Crystal & Symmetry & Case & Theory & Remark & Result \\
\hline
CH3CN(ads) → CH2CN(ads) + H(ads) on Si-terminated CoSi2(111) & - & - & harmonic transition-state theory on r2SCAN+rVV10//rev-vdW-DF2 & the same calculation in rev-vdW-DF2 missed its lab check on barriers & base-10 logarithm of the forward reaction rate constant in s⁻¹ at 200 °C -2.1; base-10 logarithm of the forward reaction rate constant in s⁻¹ at 300 °C 0.5; base-10 logarithm of the forward reaction rate constant in s⁻¹ at 400 °C 2.4; 300 °C reverse rate constant per site at unit coverages, log10(k/s⁻¹) 3.1; log10 of the reactive sticking coefficient at 300 °C -4.0 \\
TiSi (titanium monosilicide) & Pnma & isolated [100] nanowire with a diameter of 0.59 nm, made, Ti6Si6 per period, 12 atoms in total & RPBE on rescaled r2SCAN geometries & not checked against measurements; partly reconstructed from the ideal cut & energy ΔE above the bulk crystalline phase (T = 0 K) 1.215 eV atom⁻¹; excess energy normalized by the nominal surface area at 0 K 1.90 J m-2 \\
the aqueous cleavage of the Si-H bond of Si-H on the dimer of a nine-atom cage cut from Si(100) and capped with H (a cluster model of silicon) by water & - & 3 further explicit waters, in pure water, associative path & LC-ωPBE-D3(BJ)/SMD//B3LYP-D4 & this method missed its lab check; the change with temperature is unreliable & log10 of the per-bond transition state theory rate in s⁻¹ at 80 °C in pure H2O -9.3; log10 of the per-bond transition state theory rate in s⁻¹ at 160 °C in pure H2O -6.9 \\
O vacancy decorated with 2 H atoms near the amorphous Al2O3/amorphous InGaZnO4 interface & - & at a depth of 6.6 Å in amorphous InGaZnO4 from interface 2 & HSE06 & one site in one model; the glass itself may hold the carrier; the passivant doesn't stay bonded at the defect; a nearby site is lower; a lower state of another sort isn't counted; includes a wider rearrangement of the stack; an unsure charge correction; this method missed its lab check & E_t − E_v (+4/+2), a-InGaZnO4 2.56 eV \\
amorphous oxide with a metal composition of In:Ga:Zn = 1:1:2 & - & Zn atom (bonded to 4 O; to 5 O without the defect; 2.39 Å from the defect) at an O vacancy holding one H (charge +1; as H on metal; the missing O was bonded to 1 In, 1 Ga and 2 Zn; nearest metals In at 2.0 Å, Zn at 2.3 Å, Zn at 2.4 Å, Ga at 2.7 Å and Zn at 3.5 Å) & LAK on r2SCAN geometries & such values missed their lab check; a learned potential made the glass; includes a lasting rearrangement of the glass & C_Q (e²qQ/h) of ⁶⁷Zn -21.3 MHz \\
amorphous Al2O3 with 7.2×10¹⁴ OH/cm² & - & reaction C3H9Si* + H2 → C3H10Si + H* at a full inhibitor layer of (dimethylamino)trimethylsilane (bound by SiMe3(NMe2) + H* → SiC3H9* + C2H7N; 2.7 per nm²), cell footprint 1.11 nm² & r2SCAN+rVV10 & one patch of a glass that a learned potential made; the slab has a lower form & Si–H separation at the saddle point for the bond that forms 1.81 angstrom; H–O separation at the saddle point for the bond that forms 1.04 angstrom; interatomic H–H distance at the TS for a bond that breaks 1.31 angstrom; d_TS(Si–O) of the bond cleaved in the reaction 1.82 angstrom; lower bound on the imaginary frequency along the reaction coordinate at the transition state 468 cm-1 \\
lone sodium atom on a free-standing one-layer GaS membrane with one missing S atom in the top face & - & adsorption site on approach from below & r2SCAN+rVV10 & - & Q_B(Na) 0.90 e; Hirshfeld magnetic moment of Na 0.00 Bohr magnetons; total magnetisation 1 Bohr magnetons; shortest Na-S distance 2.76 angstrom \\
monoclinic zirconium oxide & - & (C_O + C_O) complex, charge -2, at a 4-fold site of O and a 3-fold site of O, C1 symmetry, local vibrational mode: the only one, mainly a stretch of C-C & r²SCAN & - & fractional contribution to the mode's kinetic energy from the defect's other carbon atom 0.54; fraction of the mode's kinetic energy on one of the two C atoms of the defect 0.45 \\
O vacancy in amorphous Ga–Zn–O with a cation ratio Ga:Zn of 1:1 & - & E_F − E_CBM = 0, Δμ = 0 with respect to ½O2 & DD-PBE0 & a learned potential made the glass; not checked against measurements & standard deviation over samples of the formation energy at the most stable site, charge +2 0.31 eV; standard deviation over samples of the formation energy at the most stable site, charge 0 0.10 eV \\
single N2 molecule on free-standing 1L h-BN with a triangular N-centred four-atom vacancy whose 6 edge atoms are replaced by O & - & - & r2SCAN+rVV10 & r2SCAN+rVV10 missed its lab check on the few such cases measured & permeation transition-state energy relative to the gas phase 0.72 eV; physical adsorption energy (negative = energetically favorable) -0.149 eV; ΔE‡ for passage through the sheet from the physisorption well 0.87 eV \\
hydroxylated (-111) surface of monoclinic HfO2 with 2.3 terminal and 2.3 bridging OH groups per nm² & - & surface Hf atom (bonded to 6 O, and to Cl of the adsorbate; 1.5 Å below the adsorbate-free surface's top heavy atom; one of 2 alike) beside reacted SiCl2 (split into ClSi (on Hf and O) and Cl (on Hf)), adsorbed at a surface density of 0.76 × 10¹⁴ per cm² & r2SCAN ΔSCF on r2SCAN+rVV10 geometries & its lab check passed, but had no case like this; other products may be lower; less sure for a transition metal in a compound & Hf 4f7/2 BE shift from the substrate signal 0.09 eV; initial-state component of the Hf 4f7/2 binding energy shift with respect to the substrate line 0.02 eV; final-state relaxation term in BE(Hf 4f7/2) − BE(substrate Hf 4f7/2) 0.07 eV \\
SiO2 (silicon dioxide) & P3_121 & α-quartz type, uniaxial deformation normal to (11-20), no lateral cell relaxation & RPBE & - & tensile Cauchy stress σ at a strain of 24% 35.9 GPa; tensile Cauchy stress σ at a strain of 25.5% 36.4 GPa \\
the reaction SiClF2* → SiClF* + F* on Si-terminated PtSi(011) (axes b < a < c) & - & - & RPBE//rev-vdW-DF2 & - & energy barrier for the surface reaction from the adsorbed initial state 0.94 eV \\
carbon–tellurium neutral-atom pair in isolation & - & lowest-energy state found, zero impact parameter, as a function of c.m. collision energy & scalar-relativistic CCSD(T) & not checked against measurements & internuclear separation at closest approach for E = 1000 eV 0.434 angstrom; internuclear separation at closest approach for E = 3000 eV 0.2747 angstrom \\
first-order saddle point along the gas-phase silylation pathway from Ta(CH3)3Cl2 + Si2H6 to Ta(SiH3)(CH3)3Cl + SiH3Cl & - & singlet pathway & ωB97X-D3(BJ) & - & r_Ta–Cl (breaking bond) 2.63 angstrom; Mayer bond order of the breaking Ta–Cl bond 0.47; Si–Si distance of the bond being broken 2.54 angstrom; MBO of the breaking Si–Si bond 0.59; length of the forming Ta–Si bond 2.78 angstrom; Mayer bond order (MBO) of the Ta–Si bond being formed 0.47 \\
glassy InGaZnO4 & - & In atom (neighbours O at 2.07, 2.11, 2.14, 2.17 and 2.20 Å; nearest metal Zn at 3.06 Å; 2.31 Å from the defect) at an O vacancy (charge +2; the missing O was bonded to 2 In, 1 Ga and 1 Zn; nearest metals In at 2.3 Å, Zn at 2.4 Å, In at 2.5 Å, Ga at 2.8 Å and Zn at 3.3 Å) & LAK ΔSCF on r2SCAN geometries & not checked against measurements; a learned potential made the glass; without the cell's charged background, about 0.2 eV higher per unit of positive charge & indium 3d core-level binding energy minus its mean value in the film without defects 0.51 eV \\
WSi2 (tungsten silicide) & I4/mmm & Ti_W & r²SCAN & not checked against measurements; may not be converged with the cell's size & dissolution energy of Ti with elemental bulk Ti and W as reference states -0.31 eV \\
Al3Ta (tantalum trialuminide) & I4/mmm & D0_22 structure, 0.2 at.% excess Al & PBEsol + transition-state theory with r2SCAN vibrations & the same calculation in r2SCAN missed its lab check on diffusion in compounds; a lower path may exist & E_a of Al net-transport diffusivity (not tracer) at 300 °C, ⊥ c 3.06 eV; log10 D of Al (D in cm²/s, net transport, not tracer) at 100 °C, perpendicular to the c axis -41.6; log10 D of Al (D in cm²/s, net transport, not tracer) at 300 °C, perpendicular to the c axis -27.2; log10 D of Al (D in cm²/s, net transport, not tracer) at 400 °C, perpendicular to the c axis -23.2 \\
the gas-phase reaction SiCl3(CH2CH2CH3) + cyclo[NHSiH2NHSiH2] → SiCl2(CH2CH2CH3)(cyclo[NSiH2NHSiH2]) + HCl & - & second reactant: a molecular model of a silazane ring of two Si; surface modeled: silicon nitride & transition-state theory with Eckart tunneling on PBE0-D3(BJ)//ωB97X-D3(BJ) & not checked against measurements; a structure keeps a stray imaginary mode; part of the path wasn't followed, so the barrier may be higher & log10 k at 100 °C (high-pressure limit, k in cm³ molecule⁻¹ s⁻¹) -21.9; log10 k at 200 °C (high-pressure limit, k in cm³ molecule⁻¹ s⁻¹) -20.7; log10 k at 300 °C (high-pressure limit, k in cm³ molecule⁻¹ s⁻¹) -19.9; log10 k at 400 °C (high-pressure limit, k in cm³ molecule⁻¹ s⁻¹) -19.3 \\
Cu at the Σ9 (221)[1-10] symmetric tilt boundary in face-centred cubic Rh & - & GB solute coverage = 1.15 atoms nm⁻² & r²SCAN & this method missed its lab check & E_seg at the most stable site (reference: most stable site in bulk Rh, negative = bound) -0.13 eV \\
substitutional S on Ni sites at the Σ3 (111)[1-10] STGB in CsCl-structured NiAl & - & GB solute coverage = 7.04 atoms nm⁻² & r²SCAN & the solute changed the boundary's structure; the solute may have parted the grains & minimum S-Ni distance 2.31 angstrom; minimum S-Al distance 2.36 angstrom; Bader partial charge on the S solute -1.51 e; expansion normal to the boundary relative to the clean boundary 1.55 angstrom \\
gas-phase ion-pair formation e⁻ + SiMe3(dmae) → SiMe3⁻ + dmae⁺ (rearranged) + e⁻ & - & dmae: 2-dimethylaminoethoxo & B2GP-PLYP-D3(BJ)//ωB97X-D3(BJ) & not checked against measurements & thermodynamic threshold energy at 0 K 9.04 eV \\
Si–N bond cleavage by F⁻ in the silicon nitride cluster model Si(NH2)F2-NH2 in aqueous solution & - & 3 extra explicit H2O, [etchant] = 1 M, associative pathway & PBE0-D3(BJ)/SMD//B3LYP-D4 & this method missed its lab check & Gibbs energy of the seventh transition state relative to the separated reactants (Si-N breaks, 25 °C) 10.0 kJ/mol; relative Gibbs energy of the post-reaction complex (25 °C, separated reactants as zero) -54.7 kJ/mol \\
a regular Hf-O bond near the interface of monoclinic HfO2(001) on amorphous SiO2 & - & 0.3 Å into the monoclinic HfO2 from interface 1, total charge 0, reaction: Hf-O + H2O → Hf-OH + H-O & HISS + transition-state theory with a kT/h prefactor & one path at one site in one model; not checked against measurements & log10(k_forward [s⁻¹]), ZPE included, at 125 °C -5.6; log10(k_forward [s⁻¹]), ZPE included, at 400 °C 2.2; log10(k_rev/s⁻¹) with zero-point energy correction at 125 °C 1.5; log10(k_rev/s⁻¹) with zero-point energy correction at 400 °C 6.4 \\
β-Si3N4(0001) with 6.0 NH2/nm² and 6.0 NH/nm² & - & band of the bend of NH bonded to two Si (one mode per cell) at the reacting site after the step N-MoF5* + N2H4 → N-MoF4(NHNH2)* + HF (earlier: MoF6 binds at N-H and loses F as HF; one surface proton had also moved), cell covering 1.5 square nanometres & rev-vdW-DF2 & not checked against measurements; the product may have lower forms & IR intensity per cell from the dynamic dipole normal to the surface 3.0 km/mol \\
splitting of CHNH2* into NH2* and CH* on the NiSi2(111) surface with silicon as the outermost layer & - & - & rev-vdW-DF2 & not checked against measurements & surface reaction energy ΔE, each adsorbate in its own cell -0.37 eV \\
the aqueous cleavage of the Si-N bond of Si(NHSiH3)3-NH2 (a cluster model of silicon nitride) by water (helped by H2SO4) & - & 3 further explicit waters, etchant at 1 mol/L, its parts already together, associative path & ωB97M-V/C-PCM//B3LYP-D4 & this method missed its lab check; the change with temperature is unreliable; ωB97M-V's Si-N barriers are far below those from measured etch rates & log10 of the per-bond transition state theory rate in s⁻¹ at 80 °C with 1 M preformed etchant complex 6.5; log10 of the per-bond transition state theory rate in s⁻¹ at 160 °C with 1 M preformed etchant complex 7.5 \\
technetium–thallium neutral-atom pair in isolation & - & different orbitals for different spins, lowest state found & scalar-relativistic ωB97M-V & unlike r2SCAN's & N↑ − N↓ at 0.5 Å separation 0.00; N↑ − N↓ at 1.1 Å separation 0.00; N↑ − N↓ at 1.5 Å separation 0.00 \\
gaseous GeF2Br & - & name: bromodifluorogermyl radical & binary-encounter-Bethe (BEB) theory on Hartree-Fock orbitals with an ωB97M-V threshold & not checked against measurements & rate coefficient for ionization by electron impact (Maxwell–Boltzmann distribution, k_BT_e = 2 eV) 1.2e-16 m³/s; rate coefficient for ionization by electron impact (Maxwell–Boltzmann distribution, k_BT_e = 3 eV) 1.1e-15 m³/s; rate coefficient for ionization by electron impact (Maxwell–Boltzmann distribution, k_BT_e = 5 eV) 8.4e-15 m³/s; rate coefficient for ionization by electron impact (Maxwell–Boltzmann distribution, k_BT_e = 10 eV) 4.9e-14 m³/s \\
ZnSe (zinc(II) selenide) & F-43m & (110) cleavage, cleaved between atomic layers 2.00 Å apart, each surface terminated by both Zn and Se & r²SCAN & - & unrelaxed separation energy at an opening displacement of 0.15 Å 0.052 J m-2; unrelaxed separation energy at an opening displacement of 0.3 Å 0.175 J m-2; unrelaxed separation energy at an opening displacement of 0.45 Å 0.333 J m-2; unrelaxed separation energy at an opening displacement of 0.6 Å 0.501 J m-2; unrelaxed separation energy at an opening displacement of 0.8 Å 0.718 J m-2; unrelaxed separation energy at an opening displacement of 1.05 Å 0.950 J m-2 \\
deprotonation of C6H10NO6⁺ to C6H9NO6 and H⁺ in aqueous solution & - & ligand, in any protonation state: nitrilotriacetate & r2SCAN-D4/SMD//B3LYP-D4 with no outer waters and a literature proton hydration energy & the same calculation in ωB97M-V/SMD missed its lab check; the method's mean absolute error on like measurements is 3.4 log units & −log₁₀ K_a (T = 25 °C) 0.6 \\
amorphous oxide with a metal composition of In:Ga:Zn = 1:3:2 & - & Ga atom (bonded to 4 O; 3.68 Å from the defect) at interstitial H (charge -1; as H on metal; nearest metals Ga at 1.6 Å, Ga at 2.5 Å, Zn at 2.8 Å, Zn at 2.9 Å and Zn at 3.4 Å) & r²SCAN & such values missed their lab check; a learned potential made the glass; usually not the lowest form at this charge; includes a lasting rearrangement of the glass & ⁷¹Ga quadrupolar coupling constant C_Q 19.6 MHz; asymmetry η_Q of the quadrupole coupling tensor 0.56 \\